Calculated properties

Task: estimate the PBEsol+SOC result for DySc4 intermetallic in I4/mmm.
Answer: net magnetic moment 0.94 μB/atom

Q: What does WC give for CrC in Fm-3m (-0.8% biaxial strain in the (110) plane)?
A: The net magnetic moment is 0.63 μB/atom.

Q: What does HSE06 give for LiLu2RuO6 in P21/c (-1.6% uniaxial strain along [010])?
A: The net magnetic moment is 0.30 μB/atom.

Task: estimate the PBEsol result for Mn2Co3Al intermetallic in Cmmm (biaxially strained by +0.75% in the (100) plane).
Answer: net magnetic moment 1.34 μB/atom